First-principles data

formula, space group, functional, density of states within about 0.2 eV of the Fermi level [states/eV per atom], shear modulus (Hill average) [GPa], Young's modulus (Hill average) [GPa], elastic constant C11 [GPa], elastic constant C12 [GPa], elastic constant C13 [GPa]
N2TaY, #194, DFT-PBEsol, 0.042, 175.5, 431.0, 481.2, 147.2, 150.6